* MgZn$_2$Te$_3$ (11$\bar{2}$0) surface [P3m1], d$_{slab}$ = 6.5 Å: GGA-PBE E$_{vac}$ − E$_{CBM}$ 3.53 eV